## BaLiMg2 in P4/mmm
MS0 results
formation energy: 0.18 eV/atom

## BiGaS3 in P2_1/m
DFT-LDA results
remark: doubtful: it includes the strain energy of another functional's geometry
formation energy: -0.55 eV/atom

## PdZr3 in Pm-3n
GGA-PBEsol results
formation energy: -0.33 eV/atom

## BCTi in P6_3/mmc
RPA@r²SCAN results
formation energy: -0.51 eV/atom

## Al2OY4 in I4/mmm
DFT-LDA results
formation energy: -1.15 eV/atom

## CdP4Zn in Pc
vdW-DF-C09 results
formation energy: -0.11 eV/atom

## SbTe5 in P2/m
DFT-LDA results
remark: doubtful: it includes the strain energy of another functional's geometry
formation energy: 0.01 eV/atom

## TiRh in Cmcm
MACE-MPA-0 (machine-learned potential) results
formation energy: -0.77 eV/atom
measured: TiRh (phase not stated): formation enthalpy = -143 kJ/mol (calorimetry at 1400 K, high-temperature mixing calorimetry)

## BaBiFZn in P4/nmm
r²SCAN results
formation energy: -1.90 eV/atom

## Al3Co in P6_3/mmc
DFT-LDA results
formation energy: -0.45 eV/atom
measured: Al3Co (phase not stated): formation enthalpy = -36.4 kcal/mol (298 K)

## AuBa2In3 in Cm
r²SCAN+SOC results
formation energy: -0.66 eV/atom

## Ga4Al3N7 in R3m
PET-OMAD-S (machine-learned potential) results
formation energy: -0.97 eV/atom

## B2Ga2InSb5 in R3m
PET-OMAD-S (machine-learned potential) results
formation energy: 0.27 eV/atom

## Pb6S3SnTe4 in Cm
DFT-LDA results
formation energy: -0.41 eV/atom

## CuAlF4 in I-4
GGA-PBEsol results
formation energy: -2.45 eV/atom

## Ba2Mg2As2O in P63/mmc
r²SCAN results
formation energy: -1.70 eV/atom